Simulation summary

A Si atom (in a molecule with no bond to the surface; bonded to N and 3 C) of intact adsorbed SiMe3(NMe2) on α-cristobalite SiO2(101) with 4.9 single silanols per nm² (coverage 0.61 per nm²) was studied in r2SCAN ΔSCF on r2SCAN+rVV10 geometries (remark: its lab check passed, but had no case like this), where its BE(Si 2p3/2) relative to E_vac of the surface prior to adsorption (single-line experimental calibration) equals 106.12 eV, its ΔEB(Si 2p3/2) relative to the substrate line equals -2.52 eV, its ΔBE_initial(Si 2p3/2) vs. substrate peak equals -2.06 eV and its final-state component of the Si 2p3/2 CLS (referenced to the substrate line) equals -0.46 eV.
Within DD-r2SCAN, interstitial Be (Be_i) in Si-I (total magnetic moment 0 μB for q = +2 and 1 μB for q = +1) is found to have a mass-weighted atomic displacement between the relaxed +2 and +1 charge states of 3.80 amu^½ Å and a ΔR_max between charge states +2 and +1 of 1.18 Å.
the reaction of surface-bound H2O with one chlorine adatom that leaves HCl and OH adsorbed on the Mo/N-terminated (001) face of beta-phase Mo2N was studied in rev-vdW-DF2, where its transition-state O–H bond length for the bond being broken equals 3.76 Å, its dTS(H-Cl), forming bond equals 1.31 Å, its magnitude of the imaginary frequency at the transition state in the rigid-slab approximation equals 158 cm⁻¹, its q_Bader(ads) at the TS equals -0.55 e and its ZPE correction to the forward barrier equals -0.13 eV.
Within LAK on r2SCAN geometries, an O atom (bonded to 1 In and 3 Zn; 3.28 Å from the defect) at an O vacancy holding two H (charge +2; as one H on metal and a hydroxyl; the missing O was bonded to 2 In and 1 Ga; nearest metals Ga at 1.8 Å, In at 2.4 Å, Zn at 2.9 Å, In at 3.0 Å and In at 3.7 Å) in a-InGaZnO4 obtained at a quenching rate of 270 K ps⁻¹ (remark: such values missed their lab check; a learned potential made the glass) is found to have a C_Q(¹⁷O) of -2.77 MHz.
Within DFT (r2SCAN), H interstitial in amorphous In-Ga-Zn-O (In:Ga:Zn = 1:4:1) (in charge state -1, bonded as H–O(Ga)3 with O–Ga distances 1.97, 2.08, 2.11 Å, next O 1.65 Å from H) (remark: a learned potential made the glass; this method's wavenumbers just missed their lab check) is found to have a harmonic ν(O-H) of 3162 cm⁻¹, an O-H bond length of 0.990 Å and a Bader charge of H of 0.62 e.
Within ωB97M-V//ωB97X-D3(BJ), the gas-phase dissociation SnCl3(SMe)⁺ → SnCl2(SMe)⁺ + Cl (remark: not checked against measurements) is found to have a fragmentation energy at 0 K of 2.10 eV.
An O atom (bonded to 2 In and 2 Zn; 3.77 Å from the defect) at an O vacancy holding two H (charge +2; as one H on metal and a hydroxyl; the missing O was bonded to 1 In and 3 Zn; nearest metals Zn at 1.9 Å, Zn at 2.2 Å, In at 2.3 Å, Zn at 2.8 Å and Zn at 3.1 Å) in non-crystalline In-Zn oxide of metal composition In:Zn = 1:5 was studied in HSE06 on r2SCAN geometries (remark: such values missed their lab check; a learned potential made the glass; the sign means little, as η is near 1), where its C_Q(¹⁷O) equals -2.30 MHz.
Within PBEsol ΔSCF on r2SCAN geometries, the P–C complex (PSi–CSi) in β-Si3N4 (charge -3, atom: P with 3 N at 1.53 to 1.72 Å and 1 C at 1.79 Å, part of the defect) (remark: such values missed their lab check, which had only other elements) is found to have a P 2p binding energy minus that of phosphorus substituting for silicon in charge state +1 of -3.60 eV.
Slip by [100] on (001) in CoSi (P213) (between atomic planes 1.28 Å apart) was studied in PBEsol on r2SCAN geometries (remark: not checked against measurements), where its unstable stacking energy, atoms relaxed laterally as well as along the fault normal equals 1959 mJ/m².
the EI fragmentation HfCl3(NH2) + e⁻ → [NH2]⁺ + HfCl3 + 2e⁻ (gas phase) was studied in ωB97M-V//ωB97X-D3(BJ) (remark: not checked against measurements), where its thermochemical reaction threshold ΔE(0 K) equals 15.77 eV.
the gas-phase dissociative electron attachment e⁻ + BCl(OH2) → B(OH2) + Cl⁻ was studied in PBE0-D3(BJ)//ωB97X-D3(BJ) (remark: not checked against measurements), where its thermochemical reaction threshold ΔE(0 K) equals 1.51 eV.
A hydroxyl's O at interstitial H (charge +1) in non-crystalline In-Zn oxide of metal composition In:Zn = 2:1 was studied in r2SCAN ΔSCF (remark: a learned potential made the glass; without the cell's charged background, about 0.2 eV higher per unit of positive charge; some sites include a lasting rearrangement of the glass), where its average O 1s binding energy shift of 8 sites with respect to the O average in the defect-free film equals 1.52 eV, its XPS binding-energy shift of O 1s from the oxygen average in the defect-free film (lowest value among 8 sites) equals 0.94 eV and its highest of 8 site-resolved oxygen 1s binding-energy shifts, with the oxygen mean in the defect-free film taken as zero equals 2.26 eV.
the reaction CH2CO* → CH2C* + O* on Ir(211) was studied in harmonic transition-state theory on optB88-vdW//rev-vdW-DF2 (remark: the same calculation in rev-vdW-DF2 missed its lab check on barriers), where its log10(k1/s⁻¹), forward step, T = 200 °C equals 4.8, its log10(k1/s⁻¹), forward step, T = 300 °C equals 5.9, its log10(k1/s⁻¹), forward step, T = 400 °C equals 6.7, its base-10 logarithm of the per-site reverse rate constant in s⁻¹ at 300 °C and unit coverages equals 3.0 and its log10 of the reactive sticking coefficient at 300 °C equals 0.0.
a single Ru adatom on Ru(0001), with a full layer of H in fcc hollows was studied in r2SCAN+rVV10 (remark: the adatom is metastable, as it's lower once it enters or rearranges the surface; functionals disagree on its spin), where its minimum adatom–H distance in the ground-state adsorption geometry equals 1.81 Å, its vertical distance above the outermost atom of the clean surface, at the minimum-energy site equals 0.89 Å, its Bader charge at the most stable site equals 0.32 e and its abs(ms) of the adatom from Hirshfeld partitioning, lowest-energy adsorption site equals 1.87 μB.
Within r2SCAN+rVV10, the reaction Si-O + H2O → Si-OH + H-O of one molecule with one Si-O bond in organosilicate glass (SiCOH) with CH3/Si = 1 (Si22C22O33H66 model) (after reaction at a typical Si–O bond with length 1.63 Å and Si–O–Si angle 148°, attacked Si initially having 3 O and 1 C neighbors, leaving O having 2 Si) (remark: the glass is a bond-switching model) is found to have a partial charge of the attacked silicon from Bader analysis of 3.15 e, a net atomic charge of the leaving O from Bader analysis of -1.45 e, a QTAIM charge of the molecule's O atom of -1.48 e and a partial charge (Bader) on the transferred H of 0.65 e.
Within RPBE//rev-vdW-DF2, SiFI adsorbed on the (110) facet of Mo3Si with Si as the terminating layer (remark: the same calculation in rev-vdW-DF2 missed its lab check) is found to have a formation energy referenced to gas-phase HF, SiH4, HI and H2 of -2.20 eV.